First-principles data

Li9P2N (space group R-3m) by optB86b-vdW => harmonic average of the effective mass of holes over crystal directions 0.953 m_0